According to rev-vdW-DF2, the cleavage of adsorbed SiIOCH(CH2N(CH3)2)(CH3) into surface-bound 1-dimethylamino-2-propoxide and SiI on the silicon-terminated (111) face of NiSi2 (dmap: 1-dimethylamino-2-propoxide) has a O-Si distance in the transition state (breaking bond) of 2.43 Å, a magnitude of the transition state's imaginary frequency (rigid slab) of 119 cm-1, a net Bader charge on the adsorbate in the transition state of -0.79 e and a zero-point correction to the forward barrier of -0.02 eV. At the rev-vdW-DF2 level, the surface reaction OSiO_ads → SiO_ads + O_ads on single-crystal Ir(211) shows a O-Si distance in the transition state (breaking bond) of 2.49 Å, a magnitude of the transition state's imaginary frequency (rigid slab) of 179 cm-1, a net Bader charge on the adsorbate in the transition state of -0.16 e and a zero-point correction to the forward barrier of -0.04 eV. At the rev-vdW-DF2 level, acac loss from adsorbed SiClOC(CH3)(CHC(CH3)(O)), giving acac* + SiCl*, on Co/Si-terminated CoSi2(110) (acac: acetylacetonate) shows a O-Si distance in the transition state (breaking bond) of 2.76 Å, a magnitude of the transition state's imaginary frequency (rigid slab) of 97 cm-1, a net Bader charge on the adsorbate in the transition state of -1.97 e and a zero-point correction to the forward barrier of -0.04 eV. According to rev-vdW-DF2, decomposition of surface-bound SiO to O* and Si* on Si-terminated Mo5Si3 (110) has a O-Si distance in the transition state (breaking bond) of 2.30 Å, a magnitude of the transition state's imaginary frequency (rigid slab) of 183 cm-1, a net Bader charge on the adsorbate in the transition state of -0.71 e and a zero-point correction to the forward barrier of -0.03 eV. At the rev-vdW-DF2 level, SiCl3OCH(CH3)2(ads) → CH3CH(CH3)O(ads) + SiCl3(ads) on C49-TiSi2(021) (Si termination, a < c < b) (remark: a lower path, on which other bonds change too, may exist) shows a O-Si distance in the transition state (breaking bond) of 1.84 Å, a magnitude of the transition state's imaginary frequency (rigid slab) of 58 cm-1, a net Bader charge on the adsorbate in the transition state of -0.56 e and a zero-point correction to the forward barrier of -0.04 eV. At the rev-vdW-DF2 level, the reaction SiO* → O* + Si* on Si-terminated NbSi2(10-12) (remark: the surface itself rearranges) shows a O-Si distance in the transition state (breaking bond) of 2.17 Å, a magnitude of the transition state's imaginary frequency (rigid slab) of 116 cm-1, a net Bader charge on the adsorbate in the transition state of -1.08 e and a zero-point correction to the forward barrier of -0.02 eV. At the rev-vdW-DF2 level, the surface reaction SiO(ads) → O(ads) + Si(ads) on Al-terminated Al3Ta(110) shows a O-Si distance in the transition state (breaking bond) of 2.22 Å, a magnitude of the transition state's imaginary frequency (rigid slab) of 132 cm-1, a net Bader charge on the adsorbate in the transition state of -2.15 e and a zero-point correction to the forward barrier of -0.01 eV. At the rev-vdW-DF2 level, the reaction Si(CH3)2(OCH(CH2N(CH3)2)(CH3))* → dmap* + Si(CH3)2* on Cu(111) (dmap: 1-dimethylamino-2-propoxide) shows a O-Si distance in the transition state (breaking bond) of 2.71 Å, a magnitude of the transition state's imaginary frequency (rigid slab) of 98 cm-1, a net Bader charge on the adsorbate in the transition state of -0.23 e and a zero-point correction to the forward barrier of -0.06 eV. At the rev-vdW-DF2 level, SiH3OH(a) → SiH3(a) + OH(a) at the Si-terminated Mo3Si(110) surface shows a O-Si distance in the transition state (breaking bond) of 2.52 Å, a magnitude of the transition state's imaginary frequency (rigid slab) of 82 cm-1, a net Bader charge on the adsorbate in the transition state of -0.97 e and a zero-point correction to the forward barrier of -0.05 eV. According to rev-vdW-DF2, the surface reaction SiOH_ads → OH_ads + Si_ads on single-crystal W(110) has a O-Si distance in the transition state (breaking bond) of 2.40 Å, a magnitude of the transition state's imaginary frequency (rigid slab) of 187 cm-1, a net Bader charge on the adsorbate in the transition state of -0.59 e and a zero-point correction to the forward barrier of -0.02 eV. According to rev-vdW-DF2, scission of OSiO* into SiO* and O* on Si-terminated MnP-type RhSi(011) (cell axes ordered b < a < c) has a O-Si distance in the transition state (breaking bond) of 4.26 Å, a magnitude of the transition state's imaginary frequency (rigid slab) of 76 cm-1, a net Bader charge on the adsorbate in the transition state of -1.63 e and a zero-point correction to the forward barrier of -0.04 eV. According to rev-vdW-DF2, the surface reaction SiOC(CH3)(CHC(CH3)(O))(ads) → acac(ads) + Si(ads) on Ru(10-15) (acac: acetylacetonate) has a O-Si distance in the transition state (breaking bond) of 2.93 Å, a magnitude of the transition state's imaginary frequency (rigid slab) of 66 cm-1, a net Bader charge on the adsorbate in the transition state of -0.40 e and a zero-point correction to the forward barrier of 0.00 eV. At the rev-vdW-DF2 level, the reaction SiH2OH* → SiH2* + OH* on Si-terminated tetragonal MoSi2(112) shows a O-Si distance in the transition state (breaking bond) of 2.35 Å, a magnitude of the transition state's imaginary frequency (rigid slab) of 113 cm-1, a net Bader charge on the adsorbate in the transition state of -0.61 e and a zero-point correction to the forward barrier of -0.03 eV. At the rev-vdW-DF2 level, the reaction SiClOH* → OH* + SiCl* on Si-terminated tetragonal WSi2(112) shows a O-Si distance in the transition state (breaking bond) of 1.77 Å, a magnitude of the transition state's imaginary frequency (rigid slab) of 116 cm-1, a net Bader charge on the adsorbate in the transition state of -0.29 e and a zero-point correction to the forward barrier of -0.02 eV. According to rev-vdW-DF2, the reaction SiIOH* → OH* + SiI* on Ru/Si-terminated CsCl-type RuSi(110) (remark: the saddle has no imaginary mode on a rigid slab) has a O-Si distance in the transition state (breaking bond) of 3.24 Å, a net Bader charge on the adsorbate in the transition state of -0.44 e and a zero-point correction to the forward barrier of -0.01 eV. According to rev-vdW-DF2, the reaction SiH2OC(CF3)(CHC(CF3)(O))* → hfac* + SiH2* on Rh(211) (hfac: hexafluoroacetylacetonate) (remark: further bonds break past the saddle) has a O-Si distance in the transition state (breaking bond) of 2.27 Å, a magnitude of the transition state's imaginary frequency (rigid slab) of 48 cm-1, a net Bader charge on the adsorbate in the transition state of -0.47 e and a zero-point correction to the forward barrier of -0.02 eV. At the rev-vdW-DF2 level, SiH2OCH3(a) → CH3O(a) + SiH2(a) at the Si-terminated TaSi2(10-12) surface shows a O-Si distance in the transition state (breaking bond) of 2.30 Å, a magnitude of the transition state's imaginary frequency (rigid slab) of 123 cm-1, a net Bader charge on the adsorbate in the transition state of -0.87 e and a zero-point correction to the forward barrier of -0.03 eV. According to rev-vdW-DF2, the reaction SiH2OC(CH3)(CHC(CH3)(O))* → acac* + SiH2* on Sc/Si-terminated ScSi(010) (axes c < a < b) (acac: acetylacetonate) (remark: the program warned about an electronic state) has a O-Si distance in the transition state (breaking bond) of 2.16 Å, a magnitude of the transition state's imaginary frequency (rigid slab) of 197 cm-1, a net Bader charge on the adsorbate in the transition state of -1.90 e and a zero-point correction to the forward barrier of -0.04 eV. According to rev-vdW-DF2, the reaction SiO* → O* + Si* on Ni/Si-terminated NiSi(111) has a O-Si distance in the transition state (breaking bond) of 2.02 Å, a magnitude of the transition state's imaginary frequency (rigid slab) of 179 cm-1, a net Bader charge on the adsorbate in the transition state of -1.07 e and a zero-point correction to the forward barrier of -0.05 eV. At the rev-vdW-DF2 level, the acac-release step SiH2OC(CH3)(CHC(CH3)(O))* ⟶ acac* + SiH2* at the Mo(321) surface (acac: acetylacetonate) shows a O-Si distance in the transition state (breaking bond) of 2.12 Å, a magnitude of the transition state's imaginary frequency (rigid slab) of 70 cm-1, a net Bader charge on the adsorbate in the transition state of -1.62 e and a zero-point correction to the forward barrier of -0.01 eV.